Calculated properties

orthorhombic CoNiRhV (Pmmm), at the lattice parameters of VRhCoPt
functional: DFT-LDA
net moment: 0.18 μB per atom

trigonal AsGa3In3P5 (P3m1), uniaxial strain ∥ [1-100]: -1%
functional: DFT (PBEsol)
calculated band gap: 0.55 eV